Calculated properties

Q: What does r2SCAN molecular dynamics give for one impact of a neutral 25 eV H atom on bare amorphous InGaZnO4 (incident normal to the surface, aimed at a point 0.1 Å from the highest In atom, on a line 1.69 Å from O at the top and 0.10 Å from In 1.2 Å under the top, slab at 0 K) (remark: the pseudopotentials make the closest collision's repulsion too high; one trajectory, not a mean; a learned potential made the glass)?
A: The kinetic energy of the atoms that stay (at the run's end, after 70 fs) is 0.35 eV, the gain in potential energy (at the run's end, after 70 fs) is 0.52 eV and the energy carried off by the damping that stands for the surrounding solid (at the run's end, after 70 fs) is 0.00 eV.

Task: estimate the DD-PBE0 on HSE06 geometries result for Co_C in C in Fd-3m, No. 227 (charge -2, spin 3/2, about Td symmetry, nucleus: C with 4 C at 1.52 to 1.55 Å, 3.92 Å from the atom with the most spin, mean of 12 alike).
Answer: isotropic ¹³C hyperfine coupling a 8.23 MHz, axial ¹³C hyperfine coupling b (A∥ = a + 2b) 0.78 MHz and net spin on the atom (in its Voronoi cell) 0.017 electrons

Task: estimate the PBEsol on HSE06 geometries result for the Sn_Hf-Ba_Hf associate in monoclinic HfO2 (charge -1, spin 1/2, about C1 symmetry, nucleus: Hf with 7 O at 2.02 to 2.32 Å, 2.11 Å from the atom with the most spin) (remark: the isotropic part lacks core polarization).
Answer: isotropic ¹⁷⁷Hf hyperfine coupling a -9.04 MHz and axial ¹⁷⁷Hf hyperfine coupling b (A∥ = a + 2b) 0.84 MHz

Task: estimate the HSE06 on r2SCAN geometries result for the Ga primary knock-on atom (PKA) in GaN in P63mc, No. 186 (wurtzite, knock-on atom bonded to 4 N, 192-atom cell, 0 K, recoil along [-0.52 1 -0.48 0.13] (41° from a bond direction), path passing 0.5 Å from the Ga atom 3.2 Å ahead, one 46.9 eV trajectory) (remark: not checked against measurements).
Answer: energy stored in the relaxed damage 15.81 eV

Q: What does ωB97M-V//ωB97X-D3(BJ) give for the post-reactive complex in the gas-phase reaction of TaH2(CH3O)3 with H2 to give TaH3(CH3O)2 and CH3OH (spin multiplicity 1) (remark: not checked against measurements)?
A: The enthalpy at 298 K relative to the separated reactants is 71.6 kJ/mol.

Q: What does r2SCAN+rVV10//rev-vdW-DF2 give for the reaction MoH2Cp2* → MoHCp2* + H* on Mo(321) precovered with 1.8 (Cp) per nm² (cell cross-section 1.67 nm^2) (remark: the same calculation in rev-vdW-DF2 missed its lab check on clean surfaces' barriers)?
A: The energy of the transition state less that on the clean surface, both relative to the gas is 1.21 eV.

Q: What does DFT-r2SCAN give for a Ga atom (with a share of the trapped electrons; neighbours O at 1.83, 1.89 and 1.96 Å; nearest metal Zn at 2.55 Å; 1.4 Å from the defect) at an O vacancy (charge 0; the missing O was bonded to 1 Ga and 3 Zn; nearest metals Ga at 1.4 Å, Zn at 1.6 Å, Zn at 2.2 Å, Zn at 2.3 Å and Zn at 3.2 Å) in amorphous oxide of Ga and Zn in the atomic ratio 1:2 (remark: such values missed their lab check; a learned potential made the glass)?
A: The quadrupole coupling C_Q of ⁷¹Ga is 22.6 MHz and the field-gradient asymmetry η is 0.75.

Task: estimate the r2SCAN+rVV10//rev-vdW-DF2 result for the reaction Al(CH3)2Cl* → Al(CH3)Cl* + CH3* on Al/Sc-terminated Al3Sc(111) precovered with 16.4 Al per nm² (1.16 nm² cell) (remark: the same calculation in rev-vdW-DF2 missed its lab check on clean surfaces' barriers; the saddle has no imaginary mode on a rigid slab; the surface itself rearranges).
Answer: energy of the transition state relative to the gas-phase reactant -1.08 eV

Task: estimate the DFT-r2SCAN result for an ordered alloy with palladium at a site fraction x = 1/16 on the copper sublattice of Cu in Fm-3m, No. 225 (neutral Cu15Pd cell of space group Im-3m, uniaxial tension along [110], other stress components relaxed).
Answer: true tensile stress (at 10% tensile strain) 4.66 GPa

Task: estimate the PBEsol on HSE06 geometries result for the N_O-Hf_Al associate in corundum (Al2O3) (charge -1, spin 1/2, about C1 symmetry, nucleus: O with 3 Al at 1.81 to 2.05 Å and 1 Hf at 2.21 Å, 2.21 Å from the atom with the most spin) (remark: the sign means little, as η is near 1).
Answer: quadrupole coupling eQVzz/h of ¹⁷O 2.24 MHz

Task: estimate the rev-vdW-DF2 with HSE06 band edges result for In_Pb in clausthalite (PbSe) (Δμi = 0 for all elements, relative to the elemental phases) (remark: not checked against measurements).
Answer: formation energy with Fermi level in mid gap 0.38 eV and most stable charge with Fermi level in mid gap 1 e

Task: estimate the rev-vdW-DF2//r2SCAN+rVV10 result for the ligand transfer O* + CH3COCl → O-CO(CH3)* + Cl*, which hands Cl to a top Si atom (originally bonded to 4 O) on amorphous SiO2 with 1.4 free OH per nm² (1.45 nm^2 surface supercell) (remark: not checked against measurements; a higher saddle may lie on the way; a lower path may exist; one patch of a glass that a learned potential made; the barrier may be largely the molecule's release from another site; the site is in a strained three-membered ring; the surface is metastable, as it has a lower form).
Answer: activation barrier (from the adsorbed state) 1.63 eV, transition-state energy (relative to the separated reactants) 0.80 eV and reverse barrier 2.02 eV

Q: What does optB88-vdW//rev-vdW-DF2 give for RhF6* → RhF5* + F* on Rh(111) precovered with 15.9 Zn/nm² (cell cross-section 1.01 nm^2) (remark: the same calculation in rev-vdW-DF2 missed its lab check on clean surfaces' barriers; further bonds break past the saddle)?
A: The energy of the transition state relative to the gas-phase reactant is -5.28 eV.

Q: What does ωB97M-V//r2SCAN+rVV10 give for the reaction ZnEt* → Zn* + Et* (further dissociation; following ZnEt2 → ZnEt* + Et*; the grafted Zn is bonded to one O of the surface) on bare (-111) surface of monoclinic ZrO2 (periodic surface cell, 1.33 nm²) (remark: not checked against measurements; the saddle may be that of another motion)?
A: The activation barrier is 2.19 eV, the reverse barrier is 0.02 eV and the overall barrier (largest rise from any state to a later one) is 2.19 eV.

Q: What does HSE06 ΔSCF on r2SCAN+rVV10 geometries give for a Sn atom (in C6H18N3Sn; bonded to 3 N, and to Ge of the surface) of the adsorbed product of the step Ge-H* + Sn(NMe2)4 → Ge-Sn(NMe2)3* + HNMe2 on dimerized Ge(100) (2×1) with a monolayer of H, one on each dimer atom (adsorbed at a surface density of 0.78 × 10¹⁴ per cm²) (remark: not checked against measurements; the product may have lower forms)?
A: The core-level Sn 3d5/2 binding-energy shift (relative to Sn bonded to 4 N in gaseous Sn(NMe2)4) is -1.41 eV.

Task: estimate the LAK on r2SCAN geometries result for a Ga atom (neighbours O at 1.78, 1.79 and 1.87 Å; nearest metal Ga at 2.73 Å; 1.78 Å from the defect) at an O vacancy with one H 3.9 Å away (charge 0; as H on metal; the missing O was bonded to 1 In and 2 Ga; the metals nearest to the vacant site are Ga at 1.8 Å, In at 1.8 Å, Ga at 2.3 Å, In at 3.3 Å and Ga at 3.5 Å) in amorphous oxide of In and Ga in the atomic ratio 1:5 (remark: not checked against measurements; a learned potential made the glass; the isotropic part lacks core polarization; this form is never the stable one in HSE06).
Answer: isotropic ⁶⁹Ga hyperfine coupling 421 MHz, principal ⁶⁹Ga hyperfine value (smallest in size) 376 MHz, principal ⁶⁹Ga hyperfine value (middle in size) 383 MHz and principal ⁶⁹Ga hyperfine value (largest in size) 504 MHz

Task: estimate the DFT-HSE06 result for Ti on Ga's site in zinc-blende GaAs in F-43m (charge -1, spin 1, about Td symmetry, nucleus: Ti with 4 As at 2.54 Å, part of the defect and with the most spin) (remark: transition-metal guests' couplings missed their lab check; much of the isotropic part may be the PAW potential's error; the orbital term is left out, and may be large).
Answer: isotropic ⁴⁷Ti hyperfine coupling a 22.9 MHz

Task: estimate the DFT-r2SCAN result for a Ga atom (bonded to 5 O; 3.49 Å from the defect) at interstitial H (charge -1; as a hydroxyl; nearest metals Zn at 2.4 Å, Ga at 2.4 Å, Ga at 2.4 Å, Ga at 2.5 Å and Ga at 2.7 Å) in amorphous In-Ga-Zn oxide (In:Ga:Zn = 1:4:1) (remark: such values missed their lab check; a learned potential made the glass; metals trap two of the electrons, and in HSE06 such forms are almost never as stable as charge +1; includes a lasting rearrangement of the glass).
Answer: quadrupole coupling C_Q of ⁷¹Ga -10.6 MHz and field-gradient asymmetry η 0.06

Task: estimate the rev-vdW-DF2 on r2SCAN+rVV10 geometries result for one He atom in BSG (Si30B8O72, B:Si = 4:15) (most stable site in a single supercell, center 3.18 Å from the nearest unperturbed host atom, shortest guest–host distance d(He–O) = 3.19 Å) (remark: not checked against measurements; the glass is a bond-switching model).
Answer: solution energy (from the free gas, negative if bound) -0.07 eV

Task: estimate the harmonic transition-state theory on RPBE//rev-vdW-DF2 result for the elementary step (CH3)2NNH2* ⟶ CH3N(CH2)NH2* + H* on an Ir(111) surface precovered with hexafluoroacetylacetonate at 1.9 nm⁻² (1.61 nm² cell, hfac: hexafluoroacetylacetonate) (remark: may be too fast, as any rise to the separated fragments isn't counted).
Answer: log10 of the forward rate constant in s⁻¹ (200 °C) 4.8, log10 of the forward rate constant in s⁻¹ (300 °C) 6.2 and log10 of the forward rate constant in s⁻¹ (400 °C) 7.2

Task: estimate the r2SCAN + one-dimensional multiphonon theory with HSE06 coupling result for the Vac_Si-Al_Si associate in 4H-SiC (on a hexagonal Si lattice site and a quasi-cubic Si lattice site, respectively, total spin moment 2 μB in the -1 charge state and 3 μB in the -2 charge state) (remark: the same atoms are lower as another defect; the spin is unsure; may be a broken-symmetry spin state; the pair isn't bound at some charges; other routes probably dominate; depends on where the coupling is taken; such values missed their lab check badly, and real capture can be far faster).
Answer: direct multiphonon capture cross-section at 300 K (hole capture at charge -2) 2.2e-21 cm²

Task: estimate the rev-vdW-DF2 result for CH3CH2OH/Ru(0001) (methylcyclopentadienyl precoverage 1.9 nm⁻²) (cell cross-section 1.59 nm^2) (remark: this method missed its lab check on clean surfaces; the clean surface's cell may differ in width).
Answer: change in adsorption energy from the clean surface (positive if weaker) 0.09 eV

Task: estimate the LAK on r2SCAN geometries result for an O atom (bonded to 3 In and 1 Ga; 2.93 Å from the defect) at interstitial H (charge -1; as H on metal; nearest metals In at 1.8 Å, In at 2.1 Å, In at 2.8 Å, Ga at 3.1 Å and In at 3.2 Å) in amorphous In-Ga-Zn-O (In:Ga:Zn = 2:1:1) (remark: such values missed their lab check; a learned potential made the glass; usually not the lowest form at this charge).
Answer: quadrupole coupling C_Q of ¹⁷O -1.93 MHz

Task: estimate the DFT-HSE06 result for Ta on Hf's site in HfZrO4 in Pc (net spin 0 μB at charge +1 and 1 μB at charge 0) (remark: such values missed their lab check).
Answer: relaxation energy (charge +1, from the geometry of charge 0) 0.93 eV, Huang Rhys factor (charge +1, from the geometry of charge 0) 17, effective phonon energy (charge +1, along the +1/0 configuration coordinate) 48 meV, relaxation energy (charge 0, from the geometry of charge +1) 0.84 eV, Huang Rhys factor (charge 0, from the geometry of charge +1) 16 and effective phonon energy (charge 0, along the +1/0 configuration coordinate) 46 meV

Q: What does HISS give for N on O's site near the interface of amorphous SiO2 on amorphous InGaZnO4 (1.3 Å into the amorphous InGaZnO4 from interface 1, at a site bonded to 1 Ga + 2 In) (remark: one site in one model; a metastable level in HSE06; not converged with the cell's size; the same calculation in HSE06 missed its lab check)?
A: The transition level above valence band of amorphous InGaZnO4 (+1/0) is 1.46 eV.

Q: What does DFT-r2SCAN give for amorphous indium tin zinc oxide (In:Sn:Zn = 4:1:1 in atomic ratio) with interstitial hydrogen (charge state q = -1, hydroxyl with r(O–Zn) = 2.11 Å, r(O–In) = 2.18, 2.43 Å and r(H···O) = 2.13 Å to the next O) (remark: a learned potential made the glass; this method's wavenumbers just missed their lab check)?
A: The harmonic O-H stretch wavenumber is 3623 cm-1, the O-H bond length is 0.970 Å and the Bader charge of H is 0.53 e.

Task: estimate the HSE06 band edges on the r2SCAN+rVV10 line-up result for the Mo(110)/wz-Al0.67Sc0.33N(0001)/Mo(110) heterostructure under short-circuit conditions (8 cation planes thick, ordered alloy with zigzag chains of the rarer cation, bcc Mo strained to fit the film, abrupt single-domain model, with Sc in place of all the outermost cations at its top interface, polarized away from the top interface) (remark: this method missed its lab check; carriers spilled into the film in r2SCAN+rVV10, so barriers and fields reflect a pinned band edge, not the interface).
Answer: electron barrier (interface that the polarization points away from) -0.13 eV, electron barrier (interface that the polarization points toward) 1.94 eV, hole barrier (interface that the polarization points away from) 4.53 eV and hole barrier (interface that the polarization points toward) 2.45 eV

Task: estimate the r2SCAN with semicore states result for an O atom (bonded to 2 In and 2 Ga at 1.88 to 2.61 Å) in amorphous oxide of In and Ga in the atomic ratio 1:2 (quenched structure 7, no defects) (remark: such values missed their lab check; a learned potential made the glass).
Answer: quadrupole coupling C_Q of ¹⁷O 3.93 MHz

Task: estimate the DFT-r2SCAN result for the H_i-N_O associate in C-type Sc2O3 (charge 0, atom: O with 4 Sc at 2.06 to 2.19 Å, 2.7 Å from the defect).
Answer: Bader charge of O (ground state) -1.39 e and change in the Bader charge of O (from the perfect crystal) -0.01 e

Task: estimate the optB86b-vdW on r2SCAN geometries result for Pt diffusing by the vacancy mechanism in AlSc in Pm-3m, No. 221 (at a Sc lattice site with a paired Sc vacancy, rich limits bounded by the pure elements or by spontaneously forming vacancies, no competing compounds included) (remark: the same calculation in r2SCAN missed its lab check; the whole cell distorts, so it may depend on the cell's size; may not be converged with the cell's size; an upper bound; diffusion in real samples may be far faster).
Answer: activation energy of diffusion with equilibrium vacancies (Sc-rich) 2.04 eV and activation energy of diffusion with equilibrium vacancies (Al-rich) 1.09 eV

Task: estimate the r2SCAN on r2SCAN+rVV10 geometries result for a surface Ge atom (bonded to 3 Si, and to Sn of the adsorbate; 0.5 Å below the adsorbate-free surface's top heavy atom) beside reacted Sn(NMe2)4 (split into C6H18N3Sn (on Ge and Si) and C2H6N (on Si)) on clean Si0.5Ge0.5(100)-p(2×2) with buckled dimers (adsorbed at a surface density of 0.82 × 10¹⁴ per cm²) (remark: one random arrangement of the alloy; other products may be lower).
Answer: Bader charge of Ge (ground state) -0.39 e and Bader charge of Ge (with the core hole, counting its charge) -0.93 e

Q: What does transition-state theory on RPBE with PBEsol's prefactor give for a lone W ad-atom on V(110) (remark: the same calculation in r2SCAN+rVV10 missed its lab check on barriers; the slab's magnetism may be an artefact)?
A: The rate per path of hopping in the easiest direction (25 °C) is 4.3e+06 s⁻¹, the rate per path of hopping in the easiest direction (100 °C) is 5.7e+07 s⁻¹, the rate per path of hopping in the easiest direction (250 °C) is 1.1e+09 s⁻¹ and the rate per path of hopping in the easiest direction (400 °C) is 5.4e+09 s⁻¹.